- CuTcBr₆ (C2/m): r²SCAN+rVV10 shifted to the HSE06 gap long-wavelength refractive index 2.50, ε∞ 6.26, refractive index at 589 nm 2.85, birefringence in the long-wavelength limit 0.105, birefringence Δn at 589 nm 1.833, optical absorption edge at 1 μm⁻¹ (direct transitions only) 1.51 eV
- MnPd₁₄Sn (P4/mmm): r2SCAN C11 257 GPa, C12 106 GPa, C13 160 GPa, C33 208 GPa, C44 77.0 GPa, C66 25.6 GPa
- TiNbSnB (P-6m2): r2SCAN Sn 5p orbital occupancy per atom 2.7, centroid of the occupied Sn 5p PDOS (EF = 0) -3.30 eV, B 2p orbital occupancy per atom 2.5, centroid of the occupied B 2p PDOS (EF = 0) -2.65 eV
- C₆H₁₅Cu₆NS₅ (P-1): r²SCAN+rVV10 shifted to the HSE06 gap theoretical absorption onset relative to the band gap 0.13 eV, optical absorption edge at 10 μm⁻¹ (direct transitions only) 3.22 eV, α_dir(589 nm) 0.00 per μm, theoretical maximum power conversion efficiency of a 0.5 μm thick solar cell from direct absorption 9.3 %
- monoclinic Li₃BN₂: r2SCAN E_hull 0.0 meV/atom, cohesive energy 4.38 eV/atom, D_calc 1.78 g/cc [measured: density 1.74 g/cm³ (β, monoclinic, experimental density)]
- BC₉N₂Br₂Cl₅F₂ (P-1): r²SCAN+rVV10 E_hull 133 meV/atom, cohesive energy 5.00 eV/atom, D_calc 2.55 g/cc
- CeMgPa2O8 (I-4m2): r2SCAN cell volume per atom 13 Å³/atom
- HTeSe2 (C2/m): r²SCAN+rVV10 ωp 6.18 eV, root-mean-square Fermi velocity 13.4 ×10⁵ m/s, ρ0λ product 17.6 ×10⁻¹⁶ Ω m², min. plasma freq. 0.70 eV, Drude plasma energy (maximum over directions) 7.99 eV, product of resistivity and electron mean free path along the most favourable axis 11.8 ×10⁻¹⁶ Ω m²
- ZnGe₁₄Si₁₇ (Pm): r2SCAN DOS(EF) 0.13 per eV per atom
- Fe4Pd15Bi (P4/mmm): r2SCAN Bi 6p orbital occupancy per atom 3.0, centroid of the occupied Bi 6p PDOS (EF = 0) -4.66 eV
- YSc₃Te₆ (P2₁/m): r²SCAN+rVV10 shifted to the HSE06 gap theoretical absorption onset relative to the band gap 0.43 eV, optical absorption edge at 10 μm⁻¹ (direct transitions only) 1.84 eV, α_dir(589 nm) 22 per μm, theoretical maximum power conversion efficiency of a 0.5 μm thick solar cell from direct absorption 17.1 %
- La₆FeBr₁₀ (P4₁): r²SCAN with spin–orbit coupling spin-orbit-induced spin splitting in the valence band 2 meV, SOC-induced conduction-band spin splitting 0.00 meV
- Rb₄NiSbCl₁₂ (Cmmm): r²SCAN+U+rVV10 electron m* (∥ a) 4.2 m₀, b-axis electron effective mass 5.5 m₀, electron effective mass along c 8.4 m₀
- Tl₃AcAs₂O₆ (P-3m1): r2SCAN principal EFG component Vzz at the Ac site -1.04 ×10²¹ V/m², actinium electric field gradient (EFG) asymmetry parameter 0.00, principal EFG component Vzz at the As site -24.1 ×10²¹ V/m², arsenic electric field gradient (EFG) asymmetry parameter 0.00, As NQCC (absolute value) 182 MHz, highest NQR transition frequency for As 90.8 MHz
- YIrB4 (Cmmm): r2SCAN bulk modulus K 236 GPa
- C₄H₁₂BKO₁₂Sr (P1): r²SCAN+rVV10 shifted to the HSE06 gap long-wavelength refractive index 1.56, ε∞ 2.44, refractive index at 589 nm 1.58, birefringence in the long-wavelength limit 0.089, birefringence Δn at 589 nm 0.094, constringence 70
- EuNi₂V₂O₈ (R-3): r²SCAN+U theoretical Eg^dir 0.18 eV
- Ba₃B₆O₁₁(OH)₂ (Pc): r2SCAN formation energy per atom -2.7 eV/atom
- La2Zn4GeSi3 (P-4m2): r2SCAN average interband ε₂ between 800 and 2500 nm 34
- OsBe₄Si (F-43m): r2SCAN Fermi-level DOS including spin-orbit effects 0.005 per eV per atom, spin-orbit-corrected cohesive energy E_coh 4.95 eV/atom
- Ca₂Pd₆P (C2/m): r2SCAN ε″ (interband, 0.5 eV) 63, ε″ (interband, 0.75 eV) 38, ε″ (interband, 1 eV) 28, ε″ (interband, 1.25 eV) 25, ε″ (interband, 1.5 eV) 18, ε″ (interband, 2 eV) 15
- BaRhIrB2 (I-4m2): r2SCAN ε1 at 633 nm 5.8, Im(ε) at 633 nm 9.8
- LaY₂Si₆ (P6/mmm): r2SCAN principal EFG component Vzz at the La site 2.70 ×10²¹ V/m², lanthanum electric field gradient (EFG) asymmetry parameter 0.00, La NQCC (absolute value) 13.4 MHz, highest NQR transition frequency for La 2.88 MHz, principal EFG component Vzz at the Y site -2.09 ×10²¹ V/m², yttrium electric field gradient (EFG) asymmetry parameter 0.00
- Ba₃Mg₇Sn₄ (C2/m): r2SCAN average Bader charge of Ba 1.14 e, average Bader charge of Mg 1.02 e, average Bader charge of Sn -2.63 e
- cubic Cs₂CuSbCl₆: r²SCAN+rVV10 theoretical band gap 0.8 eV [measured: Cs2CuSbCl6 (double perovskite, Fm-3m): optical gap 1.5 eV (film, 298 K, direct, UV-Vis Tauc plot)]
- Ac₂ZnCoO₆ (Fm-3m): r²SCAN+U formation energy per atom -2.6 eV/atom
- Cu₅Mn₂O₁₀ (P-1): r²SCAN+U NN Mn–O separation 1.64 Å, NN Cu–O separation 1.89 Å
- Ba₂BeAs₂ (Ibam): r²SCAN+rVV10 formation energy per atom -1.1 eV/atom
- RbAuS (Cmcm): r²SCAN+rVV10 S NQCC (absolute value) 20.2 MHz, highest NQR transition frequency for S 10.2 MHz
- Ba₂ZnSbP (P2₁/m): r²SCAN+rVV10 E_hull 8 meV/atom, cohesive energy 3.58 eV/atom, D_calc 4.87 g/cc, formation energy with SOC -1.087 eV/atom
- SrYMg₂Au₄ (R-3m): r2SCAN DOS(EF) 0.50 per eV per atom
- SrCa₂MgNi (P4/mmm): r2SCAN on-site magnetic moment m_Sr 0.13 μB, on-site magnetic moment m_Ni 0.24 μB